Within r²SCAN+rVV10, pseudomorphic Au/TiC(100) with a clean substrate surface (2 monolayers) is found to have a Φ of 4.70 eV, a shortest distance between the first layer and substrate C atoms of 2.13 Å, a Bader charge per atom in the first layer of -0.07 e, an unsigned Hirshfeld spin moment per atom in the outermost layer of 0.00 μB and a d-band center (ε_d) of the topmost layer relative to E_F of -3.54 eV.
Within DFT (r2SCAN), an In atom (bonded to 5 O; 3.80 Å from the defect) at an O vacancy holding one H (charge +1; as H on metal; the missing O was bonded to 2 In and 1 Ga; nearest metals Ga at 1.8 Å, In at 2.3 Å, In at 2.4 Å, Ga at 3.3 Å and In at 3.4 Å) in low-density a-InGaZnO₄ model with ρ = 5.24 g·cm⁻³ (remark: such values missed their lab check, which had only other elements; a learned potential made the glass) is found to have a C_Q(¹¹⁵In) of 165 MHz and an asymmetry parameter η of the electric field gradient tensor of 0.15.
Within HSE06 ΔSCF on r²SCAN geometries, the nearest metal to an H on metal at an O vacancy holding one H (charge +1) in a-InGaZnO (In:Ga:Zn = 5:1:6) (remark: not checked against measurements; a learned potential made the glass; without the cell's charged background, about 0.2 eV higher per unit of positive charge) is found to have a Ga 2p core-level shift (CLS) averaged over 4 Ga sites and referenced to the mean Ga binding energy in the defect-free film of 0.36 eV, a Ga 2p BE shift vs. the defect-free film's Ga mean (lowest of 4 Ga sites) of 0.16 eV, a ΔBE(Ga 2p) relative to the Ga mean in the defect-free film (max of 4 Ga sites) of 0.54 eV, an In 3d core-level shift (CLS) averaged over 4 In sites and referenced to the mean In binding energy in the defect-free film of 0.21 eV, an In 3d BE shift vs. the defect-free film's In mean (lowest of 4 In sites) of 0.11 eV and a ΔBE(In 3d) relative to the In mean in the defect-free film (max of 4 In sites) of 0.34 eV.
Within r²SCAN + T-matrix and Boltzmann transport, B_As in zinc-blende aluminum arsenide (q = -2, no scattering by free electrons or holes) (remark: this method missed its lab check on dopants that give free carriers; the defect's scattering is probably a little low) is found to have a defect density threshold for 10% suppression of κ_ph at T = 300 K of 6.6e+18 cm⁻³ and a defect density threshold for 50% suppression of κ_ph at T = 300 K of 1e+20 cm⁻³.
A full inhibitor layer of p-toluidine (bound by toluidine → C7H8N* + ½ H2) on bare Cu(111) (1.48 nm² cell, 4.0 molecules per nm²) was studied in r²SCAN+rVV10 (remark: this method missed its lab check on layers' densities and losses), where its mean reaction energy per molecule equals -0.53 eV and its reaction energy of putting back the most weakly held molecule equals -0.73 eV.
The ligand transfer F* + SiCl4 → Cl* + SiFCl3, which hands Cl to the added Al atom (originally bonded to 5 F; already with 2 Cl in place of as many F) on α-AlF₃(011̄2) plus one AlF₃ unit (lateral cell area of 1.92 nm²) was studied in transition-state theory on HSE06-D3(BJ)//r²SCAN+rVV10 (remark: r2SCAN+rVV10 missed its lab check on barriers; a higher saddle may lie on the way; the barrier may be largely the molecule's release from another site; the products lie above the transition state), where its log10 of the rate in s⁻¹ at which a free site reacts over the barrier with the gas at 1 Torr, 150 °C equals -1.2, its log10 of the rate in s⁻¹ at which a free site reacts over the barrier with the gas at 1 Torr, 250 °C equals -0.8, its log10 of the rate in s⁻¹ at which a free site reacts over the barrier with the gas at 1 Torr, 350 °C equals -0.4, its base-10 logarithm of the forward rate constant in s⁻¹ at 150 °C, with the adsorbed state as the initial state equals 3.2, its base-10 logarithm of the forward rate constant in s⁻¹ at 250 °C, with the adsorbed state as the initial state equals 5.0 and its base-10 logarithm of the forward rate constant in s⁻¹ at 350 °C, with the adsorbed state as the initial state equals 6.2.
the aqueous cleavage of the Si-O bond of SiF3-OSi(NH2)3 (a cluster model of silicon oxynitride) by HF (3 further explicit waters, etchant at 1 mol/L, associative path) was studied in r²SCAN-D4/SMD//B3LYP-D4 (remark: this method missed its lab check; no saddle was found, so a constrained structure stands in for it; in ωB97M-V/SMD it lies below a neighboring minimum, so is no barrier from that side), where its relative Gibbs energy of TS1 (Si-O formation, 25 °C, separated reactants taken as zero) equals 2.9 kJ/mol.
Within ωB97M-V/SMD//B3LYP-D4, the intermediate in the aqueous oxidation of the Ge-Ge bond of Ge(GeH3)(SiH3)(OH)-GeH3 (a cluster model of SiGe) by H2O2 (3 further explicit waters, etchant at 1 mol/L, multistep oxidation; at this point: adduct) is found to have a Wiberg bond index of the Ge–Ge bond to the leaving group of 0.95, an IAO charge on the central Ge atom of 0.43 e and an intrinsic atomic orbital (IAO) charge of the departing germanium of 0.25 e.
Within DFT (r2SCAN), an In atom (bonded to 6 O; 3.90 Å from the defect) at interstitial H (charge +1; as a hydroxyl; nearest metals In at 2.5 Å, Ga at 2.6 Å, In at 2.7 Å, In at 2.7 Å and In at 2.8 Å) in a-InGaZnO (In:Ga:Zn = 3:1:1) (remark: not checked against measurements; a learned potential made the glass; without the cell's charged background, about 0.2 eV higher per unit of positive charge; with the core hole its sign may differ) is found to have an initial-state In 1s core-level binding energy shift relative to the In average in the defect-free film of -0.09 eV and a defect-induced initial-state shift in the In 1s binding energy of the same atom of 0.07 eV.
amorphous Zr₄₁Si₁₁N₄₈ with one Zr atom replaced by Cu (mean of the per-site values) was studied in DFT (r2SCAN) (remark: a learned potential made the glass), where its Bader partial charge of copper equals 0.44 e, its Bader region volume of the Cu atom equals 13.5 Å³, its magnetic moment of the copper atom, m(Cu) equals 0.0 μB and its distance from Cu to its nearest neighbor equals 1.98 Å.
Within rev-vdW-DF2 on r²SCAN+rVV10 geometries, one H2O molecule in amorphous HfAl2O5 (remark: not checked against measurements; a learned potential made the glass; for the intact gas, which may also react with the glass; may be too low, as a cell with no path isn't counted; in some cells the gas reacts beyond the saddle) is found to have an energy barrier for permeation from the gas phase to the highest saddle point on the most favourable path through the glass, median across 2 simulation cells of 1.84 eV.
Within a mean-field microkinetic model on r²SCAN+rVV10//rev-vdW-DF2 (worse than guessing on published processes), thermal-mode ALD of NbSi₂, step 1 Nb(CH₃)₃Cl₂, step 2 SiH₂Cl₂, on the Si-terminated NbSi₂(101̄2) growth surface (doses: 10 Pa for 2 s then 100 Pa for 10 s, with 5 s purges) (remark: this model missed its lab check; the model has no sink for the precursor's carbon, so any that stays limits growth; some by-products' volatility is assumed; saturation is unsure, as dense layers rebuild the surface; no growth of NbSi2, with solid SiC favoured; that may be false, as this functional puts deposition too far uphill) is found to have a net number of Nb atoms deposited per unit area per cycle at 100 °C of 0.00 atoms/nm², a net number of Si atoms deposited per unit area per cycle at 100 °C of 0.00 atoms/nm², a net number of Nb atoms deposited per unit area per cycle at 200 °C of 0.00 atoms/nm², a net number of Si atoms deposited per unit area per cycle at 200 °C of 0.00 atoms/nm², a net number of Nb atoms deposited per unit area per cycle at 300 °C of 0.030 atoms/nm² and a net number of Si atoms deposited per unit area per cycle at 300 °C of 0.060 atoms/nm².
the product complex for the gas-phase ligand-exchange reaction SiCl₄ + AlI₃ → SiCl₃I + AlClI₂ (multiplicity: singlet) was studied in ωB97X-D3(BJ), where its Si-Cl internuclear distance for the bond broken in going from reactants to products equals 3.84 Å, its Mayer bond index of the Si-Cl bond that the reaction cleaves equals 0.00, its Al-I internuclear distance for the bond broken in going from reactants to products equals 2.78 Å, its Mayer bond index of the Al-I bond that the reaction cleaves equals 0.46, its Si-I internuclear distance for the bond formed in going from reactants to products equals 2.44 Å and its Mayer bond order of the new Si–I bond made by the reaction equals 1.05.
N(CH₃)₃* → CH₃N(CH₂)CH₃* + H* on Ni(111) was studied in harmonic transition-state theory on RPBE//rev-vdW-DF2, where its log10 of the forward rate coefficient in s⁻¹ at 200 °C equals 3.5, its log10 of the forward rate coefficient in s⁻¹ at 300 °C equals 5.1, its log10 of the forward rate coefficient in s⁻¹ at 400 °C equals 6.3, its log₁₀(k_−1/s⁻¹), reverse step, per site with θ = 1 for each reacting adsorbate, T = 300 °C equals 6.2 and its common logarithm of the reaction probability per molecule striking the surface from the gas at 300 °C equals -12.4.
Within scalar-relativistic r²SCAN, a two-atom system of uncharged Cd and Sn in free space (different orbitals for different spins, lowest state found) (remark: spin-contaminated, so the true ground state's may differ) is found to have a difference between the numbers of majority- and minority-spin electrons at 0.5 Å of 0.00.
Within r²SCAN+rVV10, a dangling bond on an In atom bonded to two As and one O, close to the interface of In-terminated InAs(001) with HfO₂ (0.3 Å into the InAs from interface 1, the upper cation-terminated (001) face of InAs against HfO2, total charge 0, reaction: In• + HF → In-F + H) (remark: one path at one site in one model; the released atom ends up bonded, not free; not checked against measurements) is found to have an energy of the reaction-path starting point relative to the neutral dangling bond and HF at infinite separation of -0.37 eV, an E_TS − E(DB⁰) − E(HF, gas) of 0.04 eV, an E_FS relative to neutral DB + HF(g) of -0.75 eV and an energy of the separated products relative to the separated reactants of 0.66 eV.